DFT results

PdPtIn2 (space group Fm-3m) by r2SCAN meta-GGA (remark: metallic, and in good metals electrons carry most of the heat) → bulk-to-shear modulus ratio 4.68, speed of longitudinal sound waves 3.89 km s⁻¹, sound velocity vT (shear mode) 1.59 km s⁻¹, vm 1.80 km s⁻¹, Debye temperature θD 206 K, κ_min 0.58 W/m·K
Ca2YHfSb4 (space group P2/m) by r2SCAN+rVV10 (remark: metallic, and in good metals electrons carry most of the heat) → bulk-to-shear modulus ratio 2.04, speed of longitudinal sound waves 3.94 km s⁻¹, sound velocity vT (shear mode) 2.15 km s⁻¹, vm 2.39 km s⁻¹, Debye temperature θD 232 K, κ_min 0.48 W/m·K
Pt6AgSb (space group Fm-3m) by r2SCAN meta-GGA (remark: metallic, and in good metals electrons carry most of the heat) → bulk-to-shear modulus ratio 4.13, speed of longitudinal sound waves 4.00 km s⁻¹, sound velocity vT (shear mode) 1.71 km s⁻¹, vm 1.93 km s⁻¹, Debye temperature θD 228 K, κ_min 0.65 W/m·K
Y2ScIn9 (space group P4/mmm) by r2SCAN meta-GGA (remark: metallic, and in good metals electrons carry most of the heat) → bulk-to-shear modulus ratio 2.27, speed of longitudinal sound waves 3.67 km s⁻¹, sound velocity vT (shear mode) 1.93 km s⁻¹, vm 2.16 km s⁻¹, Debye temperature θD 223 K, κ_min 0.50 W/m·K